Simulation summary

* In2GeO2 (C2/c): GGA-PBEsol V/N 18.9 Å^3/atom
* CrTlKO3 (Cmcm): r²SCAN total magnetic moment per atom 0.00 μB/atom
* ScBiSb2Te6 (R3m): LDA harmonic average of the effective mass of holes over crystal directions 0.130 m_0
* TiAs (P63/mmc), (0001)-plane biaxial strain: +2%: r²SCAN V/N 17.7 Å^3/atom
* body-centered cubic Ti: GGA-PBE near-Fermi-level density of states (DOS, window half-width ≈ 0.2 eV) 2.308 states/eV per atom, average Fermi velocity 2.984 10⁵ m/s
* Sr2OF2 (Cmmm): GGA-PBE (remark: doubtful) harmonic average of the effective mass of holes over crystal directions 3.280 m_0
* Pb4S3Se (R-3m), at a pressure of 6 GPa: PW91 V/N 25.6 Å^3/atom
* NiPtGeSi (Pm), at a pressure of 15 GPa: optB88-vdW near-Fermi-level density of states (DOS, window half-width ≈ 0.2 eV) 0.336 states/eV per atom